DFT results

* the reaction Si3H8* → SiH3SiH2* + SiH3* on Si-terminated tetragonal MoSi2(112) precovered with 3.6 (Cp) per nm², 1.65 nm² cell: rev-vdW-DF2 (remark: this method missed its lab check on clean surfaces' barriers; the barrier may be too high, as the path starts above the reactants' lowest state; the layer rearranges into a higher form than its reference, and a lower one may exist; the search may have missed a lower arrangement of the layer) activation energy from the adsorbed reactant 1.65 eV, TS energy vs. gas-phase reactant 1.24 eV
* dissociation of Al(N(CH<sub>3</sub>)<sub>2</sub>)2(Cp)* into Al(N(CH<sub>3</sub>)<sub>2</sub>)(Cp)* and N(CH<sub>3</sub>)<sub>2</sub>* on Al/Ir-terminated IrAl(110): r2SCAN+rVV10//rev-vdW-DF2 (remark: the same calculation in rev-vdW-DF2 missed its lab check; an adsorbate's ring lies on the surface, and has nearly left its metal) activation energy from the adsorbed reactant 1.17 eV
* SiH<sub>4</sub>* → SiH<sub>3</sub>* + H* on Ni/Si-terminated NiSi(111) with 0.6 iPr-dad per nm², 1.54 nm² cell, iPr-dad: 1,4-diisopropyl-1,4-diazabutadiene: optB88-vdW//rev-vdW-DF2 (remark: the same calculation in rev-vdW-DF2 missed its lab check on clean surfaces' barriers) activation energy from the adsorbed reactant 0.34 eV, reverse activation barrier from the separately adsorbed products 1.56 eV, TS energy vs. gas-phase reactant 0.00 eV
* surface reaction cyclo[CH(SiI<sub>2</sub>)CHCHCHCH](ads) → cyclo[CH(SiI)CHCHCHCH](ads) + I(ads) on Ti<sub>5</sub>Si<sub>3</sub>(0001) with mixed Si/Ti termination: optB88-vdW//rev-vdW-DF2 (remark: the same calculation in rev-vdW-DF2 missed its lab check; the surface itself rearranges; the program warned about an electronic state) activation energy from the adsorbed reactant 0.57 eV
* SiFI<sub>2</sub>* → SiFI* + I* on the Si/Ti-terminated C54-TiSi<sub>2</sub>(131) surface (lattice parameters a < b < c): rev-vdW-DF2 (remark: this method missed its lab check) activation energy from the adsorbed reactant 0.05 eV
* dissociation of adsorbed CH<sub>3</sub>CCH into adsorbed CH<sub>3</sub>CC and H on the Co/Si-terminated CoSi<sub>2</sub>(110) surface: rev-vdW-DF2 (remark: this method missed its lab check) activation energy from the adsorbed reactant 1.73 eV, TS energy vs. gas-phase reactant -0.79 eV
* AlClI<sub>3</sub>* → AlI<sub>3</sub>* + Cl* on θ-CuAl<sub>2</sub>(101) (Al/Cu-terminated): RPBE//rev-vdW-DF2 (remark: the path may rise further; only an estimate, as no saddle converged; further bonds break past the saddle) activation energy from the adsorbed reactant 0.38 eV
* reaction Al(C2H5)2(dmap)* → Al(C2H5)(dmap)* + C2H5* on Al/Cu-terminated η2-CuAl(001) (axes b < c < a), dmap: 1-dimethylamino-2-propoxide: rev-vdW-DF2 (remark: this method missed its lab check; the barrier may be too low, as DFT didn't follow the whole path; the barrier may be far too high, as the path may not begin at the reactant's lowest pose) activation energy from the adsorbed reactant 0.51 eV, TS energy vs. gas-phase reactant -1.60 eV
* reaction Ru(acac)2(CO)2* → Ru(acac)(CO)2* + acac* on Al-terminated RuAl(100) precovered with 22.3 Ru per nm², 1.61 nm² cell, acac: acetylacetonate: RPBE//rev-vdW-DF2 (remark: the program warned about an electronic state; the search may have missed a lower arrangement of the layer; DFT didn't follow the whole path) activation energy from the adsorbed reactant 0.53 eV, TS energy vs. gas-phase reactant -1.18 eV
* reaction Ni(EtCp)2* → Ni(EtCp)* + (EtCp)* on Al/Ni-terminated NiAl(110) precovered with 21.9 Ni per nm², 1.64 nm² cell: rev-vdW-DF2 (remark: this method missed its lab check on clean surfaces' barriers; the program warned about an electronic state; the path may rise further; only an estimate, as no saddle converged) activation energy from the adsorbed reactant 1.06 eV, TS energy vs. gas-phase reactant -1.35 eV
* splitting of SiH<sub>3</sub>CH<sub>3</sub>* into CH<sub>3</sub>* and SiH<sub>3</sub>* on the silicon-terminated (10-12) face of TaSi<sub>2</sub> already carrying 17.7 adsorbed tantalum atoms per square nanometer, 1.53 nm² cell: r2SCAN+rVV10//rev-vdW-DF2 (remark: the same calculation in rev-vdW-DF2 missed its lab check on clean surfaces' barriers; it may split as it lands; the layer has a lower arrangement that the search missed; the barrier may be too high, as the path starts above the reactants' lowest state) activation energy from the adsorbed reactant 0.87 eV
* loss of one H atom from adsorbed N<sub>2</sub>H<sub>4</sub> to the Mo(110) surface, leaving NH<sub>2</sub>NH* and H*, at a CH<sub>2</sub>CHCHCH<sub>2</sub> precoverage of 1.8 per nm², 1.12 nm² cell: rev-vdW-DF2 (remark: this method missed its lab check on clean surfaces' barriers; the layer has a lower arrangement that the search missed) activation energy from the adsorbed reactant 0.49 eV, reverse activation barrier from the separately adsorbed products 1.86 eV, ΔE<sub>TS</sub> relative to the clean surface (gas-phase reference for both) 0.25 eV
* transfer of one hydrogen atom from adsorbed Mo(NH<sub>3</sub>)Cl<sub>5</sub> to the Mo/N-terminated β-Mo<sub>2</sub>N(001) surface to leave adsorbed Mo(NH<sub>2</sub>)Cl<sub>5</sub>: r2SCAN+rVV10//rev-vdW-DF2 (remark: the same calculation in rev-vdW-DF2 missed its lab check; may include the slab's own magnetism; the path may rise further; only an estimate, as no saddle converged) activation energy from the adsorbed reactant 0.88 eV
* Rh(acac)3* → Rh(acac)2* + acac* on O-precovered Rh(211) (5.6 O/nm²), 1.78 nm² cell, acac: acetylacetonate: RPBE//rev-vdW-DF2 (remark: DFT didn't follow the whole path; the reactant is unbound in this method, so this means little) activation energy from the adsorbed reactant 1.52 eV
* the reaction SiH2OCH3* → CH3O* + SiH2* on Si-terminated HfSi(210) (axes b < c < a): r2SCAN+rVV10//rev-vdW-DF2 (remark: the same calculation in rev-vdW-DF2 missed its lab check) activation energy from the adsorbed reactant 0.70 eV
* reaction Al(EtCp)Cl* → AlCl* + (EtCp)* on Al-terminated Ni2Al3(10-11): optB88-vdW//rev-vdW-DF2 (remark: the same calculation in rev-vdW-DF2 missed its lab check; DFT didn't follow the whole path) activation energy from the adsorbed reactant 0.63 eV